{"formula": "hydrogenated amorphous silicon carbonitride (SiCN:H) with 39% H (modelled as Si36N22C28H54)", "case": "reaction Si-CH3 + HF → Si-F + CH4 of one molecule with one Si-CH3 bond, at one 1.87 Å bond picked as typical, with the attacked Si bonded to 2 N and 2 C, and the leaving C to 3 H and 1 Si at angles of 107°, 111° and 115° to the bond, at the transition state", "xc": "r2SCAN+rVV10", "remark": "the glass is a bond-switching model", "imaginary frequency ω_i of the unstable mode in an otherwise rigid glass [cm^-1]": 692, "Si–C distance for the scissile bond (attacked to departing atom) [angstrom]": 2.18, "Si···F separation of the attacked centre and the guest molecule's F [angstrom]": 2.17, "interatomic distance between the reacting molecule's F and the migrating H [angstrom]": 1.22, "separation between the departing carbon and the hydrogen being transferred [angstrom]": 1.30}
{"formula": "phosphosilicate glass with one P to eight Si (modelled as Si32P4O74)", "case": "reaction Si-O + H2O → Si-OH + H-O of one molecule with one Si-O bond, at one 1.6 Å bond picked as typical, with the attacked Si bonded to 4 O, and the leaving O to 2 Si at an angle of 161° to the bond, at the transition state", "xc": "r2SCAN+rVV10", "remark": "the glass is a bond-switching model", "imaginary frequency ω_i of the unstable mode in an otherwise rigid glass [cm^-1]": 99, "Si–O distance for the scissile bond (attacked to departing atom) [angstrom]": 1.95, "Si···O separation of the attacked centre and the guest molecule's O [angstrom]": 1.71, "interatomic distance between the reacting molecule's O and the migrating H [angstrom]": 1.76, "separation between the departing oxygen and the hydrogen being transferred [angstrom]": 1.00}